## PdRh4V5 (P4/mmm)
DFT-r2SCAN results
Vzz(Pd): 1.61 ×10²¹ V/m²
EFG asymmetry parameter η at the Pd site: 0.00
Pd quadrupolar coupling magnitude: 25.7 MHz
Pd NQR frequency ν_NQR (highest line): 7.72 MHz

## Cl4K2Mg (I4/mmm)
DFT-HSE06 results
theoretical minimum direct energy gap: 6.63 eV
bandgap calculated with spin–orbit coupling (SOC): 6.37 eV

## Al2TiBr8 (C2/c)
r2SCAN+U+rVV10 results
me* (DOS): 11 mₑ
electron effective density of states (Nc) at 300 K: 9.8e+20 cm^-3
energy distance to the next-lowest conduction band with the same spin orientation: 0.62 eV
mh*: 27 mₑ
density-of-states mass md* for holes: 14 mₑ
effective density of states in the valence band at 300 K: 1.3e+21 cm^-3

## FHo3O12Se4 (P63mc)
DFT-HSE06 results
remark: 4f levels left out
theoretical minimum direct energy gap: 5.44 eV

## AlMgPd (Pnma)
DFT-r2SCAN results
unscreened plasma frequency: 5.61 eV
rms Fermi velocity ⟨v_F²⟩^(1/2): 7.85 ×10⁵ m/s
product of resistivity and mean free path: 13.0 ×10⁻¹⁶ Ω m²
ωp,min: 4.76 eV
ωp,max: 6.51 eV
ρ × λ (best axis): 9.56 ×10⁻¹⁶ Ω m²

## Hf3NiIr2Zn2Al (Amm2)
DFT-r2SCAN results
unscreened plasma frequency: 3.10 eV
rms Fermi velocity ⟨v_F²⟩^(1/2): 3.48 ×10⁵ m/s
product of resistivity and mean free path: 19.9 ×10⁻¹⁶ Ω m²
ωp,min: 2.44 eV
ωp,max: 4.04 eV
ρ × λ (best axis): 13.0 ×10⁻¹⁶ Ω m²

## Hf4SnC2P (P-6m2)
DFT-r2SCAN results
reflectivity (450 nm): 49 %
reflectivity (550 nm): 53 %
reflectivity (633 nm): 57 %
reflectivity (650 nm): 58 %

## AgGdP2Zn (P3m1)
DFT-r2SCAN results
splitting between the top valence band and the next same-spin band: 0.00 eV